crystal	space group	system	method	result
silicon (Si)	Fd-3m	ordered As-for-Si substitution (1 per 16 Si sites), neutral Si15As supercell, space group F-43m, (111)[11-2] shear, all other stress components relaxed	DFT-PBEsol	Cauchy shear stress at 1.4% shear strain 0.50 GPa; Cauchy shear stress at 3.5% shear strain 1.15 GPa; Cauchy shear stress at 7% shear strain 1.98 GPa; Cauchy shear stress at 10.5% shear strain 2.74 GPa; Cauchy shear stress at 14% shear strain 3.68 GPa; Cauchy shear stress at 17.5% shear strain 4.59 GPa
aluminum nitride (AlN)	P6_3mc	ordered Zn-for-Al substitution (1 per 8 Al sites), wurtzite-type, uncharged Al7ZnN8 cell in space group P3m1, under pure shear stress along [-12-10] on (10-10), remaining stresses relaxed	DFT-r2SCAN	Cauchy shear stress at 21% shear strain 16.7 GPa; Cauchy shear stress at 23.3% shear strain 17.0 GPa; Cauchy shear stress at 24.5% shear strain 17.0 GPa; Cauchy shear stress at 26.2% shear strain 16.4 GPa; Cauchy shear stress at 28% shear strain 14.2 GPa